compound; space group; system; theory; WF [eV]; measured
TiZrSiGe; P21/m; (010) surface, 3.7 Å slab; DFT-PBE; 3.66; -
rhombohedral Bi; -; (10-11) surface, 11.1 Å slab; DFT-PBE; 4.29; Bi (R-3m): work function 4.4 eV (average of many determinations)
OsGa3; P42/mnm; (001) surface, 6.7 Å film; DFT-r2SCAN; 4.65; -
TiAs; P63/mmc; (11-20) surface, 9.1 Å slab; r²SCAN+rVV10; 4.35; -
VO2(R); -; (001) surface, 4.2 Å slab; DFT-PBE; 4.78; VO2 (P21/c): work function 4.81 eV
NiRuSi4; C2/m; (100) surface, 6.3 Å slab; DFT-PBE; 5.01; -
B2 RuSc; -; (110) surface, 11.2 Å slab; DFT-PBEsol; 4.15; -
PdPtSi2; Pmn21; (100) surface, 5.3 Å slab; DFT-PBE; 4.69; -
theta-TaN; P-6m2; (11-20) surface, 5.9 Å slab; DFT-PBEsol; 4.44; TaN (phase not stated): work function 4.3 eV (film, approximate, gate metal)
ReSTe; F-43m; (001) surface, 10.2 Å film; DFT (LDA); 4.75; -
Mo2P2O; R-3m; (0001) surface, 18.6 Å slab; DFT (LDA); 5.02; -
rock-salt NiH; -; (001) surface, 9.3 Å slab; DFT-PBEsol; 4.97; -